{"formula": "PtCu₂Al₃", "sg": "P4/mmm", "xc": "r²SCAN", "density of states N(E) averaged over approximately E_F ± 0.2 eV [states/eV per atom]": 0.230}
{"formula": "Pt₂ZnSn₄", "sg": "R3̄m", "xc": "PET-OMAD-S (machine-learned potential)", "isotropic shear modulus μ (Hill approximation) [GPa]": 26.33, "Young's modulus (Voigt–Reuss–Hill average) [GPa]": 72.04, "elastic tensor component C11 [GPa]": 118.3, "elastic tensor component C12 [GPa]": 76.32, "elastic tensor component C13 [GPa]": 69.16, "elastic tensor component C33 [GPa]": 155.9}
{"formula": "VNi₅Cu₂", "sg": "I4/mmm", "case": "(001) plane strained biaxially by -1.2%", "xc": "MACE-MPA-0 (machine-learned potential)", "volume [Å3/atom]": 11.3}
{"formula": "K₅CuO₂Te", "sg": "P4/mmm", "xc": "GGA-PBEsol", "remark": "without LO-TO splitting", "highest-frequency Γ mode without LO–TO splitting [1/cm]": 627}
{"formula": "PbZn₄S₅", "sg": "I4/mmm", "xc": "HSE", "density of states N(E) averaged over approximately E_F ± 0.2 eV [states/eV per atom]": 0.059}
{"formula": "MgCd₃S₄", "sg": "R3̄m", "xc": "r²SCAN", "calculated density [g/cc]": 5.168, "average nearest-neighbor distance [Å]": 2.687, "unit-cell parameter a [Å]": 3.815, "unit-cell edge length c [Å]": 37.45, "mean Cd-site bond distance (CN = 6) [Å]": 2.722}
{"formula": "Mg₄La₂AuAg", "sg": "Amm2", "case": "Amm2-type order, 44% pairs of dissimilar atoms", "xc": "PET-OMat-S (machine-learned potential)", "polycrystalline transverse sound velocity [km/s]": 1.953, "Debye temperature derived from elastic moduli [K]": 222.0}
{"formula": "Ti₄IrRh₃As₄", "sg": "P4̄3m", "xc": "r²SCANh", "theoretical E_g (direct) [eV]": 1.716}
{"formula": "Ni₄V₂Ge₅", "sg": "Ibam", "case": "uniaxial [100] strain of +1%", "xc": "PET-MAD-S 1.6 (machine-learned potential)", "total energy per atom referenced to zero strain [meV atom⁻¹]": 0.656, "longitudinal stress in uniaxial tension (+) or compression (−) [GPa]": 1.577}
{"formula": "TiV2NbO8", "sg": "P2/m", "case": "at 7.5 GPa", "xc": "MS-B86bl", "net spin moment [μB per atom]": 0.25}
{"formula": "Cu7Pd2", "sg": "P-31m", "case": "on the lattice of Ni7Pd2", "xc": "GGA-PBEsol", "theoretical band-gap energy [eV]": 0.00}
{"formula": "Mg₂HfGeO₆", "sg": "R3", "case": "R3-type order, 100% pairs of dissimilar atoms", "xc": "HSE", "theoretical band-gap energy [eV]": 6.41}